Simulation summary

Crystal; Symmetry; Case; Theory; Remark; Result
Mo4ZnSiC2; P-6m2; on the lattice of Mo4ZnGaC2; optB88-vdW; -; theoretical energy band gap 0.00 eV
CsCdBi; P4/nmm; +5.4% shear strain between [100] and [001]; GGA-PBEsol; without LO-TO splitting; highest-frequency Γ mode without LO–TO splitting 121 cm⁻¹
Y4N3; Pm-3m; -; optB88-vdW; -; V/N 16.7 A^3/atom
BaCu2In; Pmma; -; r²SCAN; -; "density 6.636 g cm⁻³; average distance from each atom to its closest neighbor 2.732 Å; a-axis length 5.797 Å; unit-cell parameter b 4.042 Å; c-axis lattice parameter 8.101 Å; average distance between Ba and its 13 nearest neighbours 3.573 Å"
BaCaNi; P21/m; +1% uniaxial strain along [100]; GAM; -; V/N 36.3 A^3/atom
Cd5S3Se2; I-4m2; -1% uniaxial strain along [001]; HSE; -; mean strain normal to the load axis 0.416 %
Pb5ZnS6; P-3m1; -; SevenNet-l3i5 (machine-learned potential); without LO-TO splitting; highest-frequency Γ mode without LO–TO splitting 243 cm⁻¹
La3MgN; P4/mmm; -; r²SCAN; -; "density 5.588 g cm⁻³; average distance from each atom to its closest neighbor 2.665 Å; a-axis length 3.888 Å; c-axis lattice parameter 8.943 Å; average distance from the Mg site to its 8 nearest neighbors 3.459 Å"